## bare amorphous InGaZnO4, reaction Ta(NMe2)5 → Ta(NMe2)4* + NMe2* (dissociative adsorption), A = 1.16 nm² per surface cell
transition-state theory on rev-vdW-DF2//r²SCAN+rVV10 results
remark: r2SCAN+rVV10 missed its lab check on barriers; one patch of a glass that a learned potential made; other bonds change too
log10 of the rate constant in s⁻¹ from the adsorbed state at 100 °C: 3.1
log10 of the rate constant in s⁻¹ from the adsorbed state at 200 °C: 5.0
log10 of the rate constant in s⁻¹ from the adsorbed state at 300 °C: 6.3
log10 of the rate constant in s⁻¹ from the adsorbed state at 400 °C: 7.2